rev-vdW-DF2 run on amorphous SiO2 with 4.1 OH per nm², band of the antisymmetric N-C stretch of CH3 bonded to N (the higher in wavenumber of 2 such; one mode per cell) at the reacting site after the step O-H* + SiMe2(NMe2)2 → O-SiMe(NMe2)2* + CH4, 1.5 nm² cell (remark: one small patch, and a learned potential made the glass; the product may have lower forms) finished: ⟨d⟩ of the stretching bonds = 1.457 Å